{"compound": "Cu(111) (clean surface)", "system": "reaction Ru(tmm)(CO)3 → Ru(tmm)(CO)2* + CO* (Ru(tmm)(CO)3 = tricarbonyl(trimethylenemethane)ruthenium) at a full inhibitor layer of butanoic acid (bound by nPrCOOH → C4H7O2* + ½ H2; 6.1 per nm²), less one molecule per cell,, at a gas pressure of 10 Pa, in a 1.48 nm² simulation cell", "method": "transition-state theory on r2SCAN+rVV10", "remark": "not checked against measurements; an unconfirmed saddle; the inhibitors move aside, over an unknown barrier; with estimated vibrations", "log10 of the attempt frequency for reaction from the adsorbed state in s⁻¹ at 250 °C": 12.6, "base-10 logarithm of the unimolecular rate constant from the adsorbed state in s⁻¹ at 250 °C": -3.9}